Calculated properties

When O-vacancy defect in an a-Ga-Sn-O film composition of Ga:Sn = 1:1 (atomic) (12 sampled sites that can trap electrons, Fermi level at the conduction band minimum) is calculated with r2SCAN meta-GGA (remark: a learned potential made the glass; not checked against measurements), the share of sites whose stable charge is +2 is 75 % and the share of sites whose stable charge is 0 is 25 %.

We ran HISS on an O vacancy in amorphous In-Ga-Zn oxide (In:Ga:Zn = 5:1:3) (21 sampled sites that can trap electrons, Fermi level at the conduction band minimum) (remark: a learned potential made the glass; not checked against measurements) and found that its share of sites whose stable charge is +2 is 52 % and its share of sites whose stable charge is 0 is 48 %.